vdW-DF-cx gives Ni3S (Cmcm) (lattice parameters set to Pd3S values) a DOS near E_F (about ±0.2 eV) of 1.736 states/eV per atom.
PBEsol gives Zr2SbS (R3m) (lattice parameters set to Ti2SbS values) a ρ(300 K) of 15.6 μΩ cm.
PBEsol+D3(BJ) gives MgGa2Se2Te2 (C2) a volume per atom of 26.9 Å3/atom.
r2SCAN gives BaIn2TeSe3 (C2) (-2% biaxial strain in the (100) plane) a volume per atom of 32.7 Å3/atom.
r2SCAN predicts that hR24-WB3 (R-3m) has a cell parameter a of 5.200 Å, a unit cell dimension c of 9.386 Å, a mass density of 9.803 g/cm3 and an avg. NN distance r_NN of 1.871 Å.
optPBE-vdW predicts that Ge2SeTe (Pmm2) has a formation enthalpy of -0.16 eV atom⁻¹.
PBEsol predicts that Sn2GePb5 (Cmm2) has a volume per atom of 37.1 Å3/atom.
PBEsol predicts that Ag2GaScS4 (I-4) has a bulk modulus K of 69 GPa.
r2SCAN predicts that Na4H2O2BrCl (Pm) has a frequency of the lowest Γ-point optical mode (negative values denote imaginary frequencies) of 64.83 cm⁻¹.
r2SCAN gives alpha-Ta2C (P-3m1) (remark: without LO-TO splitting) a top zone-centre optical mode of 654 cm⁻¹.
HISS gives KMg2Cd2P3 (R-3m) an electron effective mass of 0.34 m_0.
SevenNet-l3i5 (machine-learned potential) predicts that Cs2AuI (Fm-3m) has a volume per atom of 46.4 Å3/atom.